Calculations on rhombohedral BSe (boron monoselenide) (R3̄m, #166) ((0001)-plane biaxial strain: +0.8%) with HSE06+D3(BJ) yield a theoretical band gap of 2.39 eV. Calculations on orthorhombic LaMgZn₂ (Amm2, #38) with DFT-HSE06 yield a density of states within about 0.2 eV of the Fermi level of 0.357 states/eV per atom, a mean Fermi velocity of 4.320 10⁵ m/s, a shear modulus (Hill average) of 17.99 GPa, a Young's modulus (Hill average) of 47.51 GPa, a Poisson's ratio (Hill average) of 0.321 and a longitudinal speed of sound in a polycrystal of 3.665 km/s.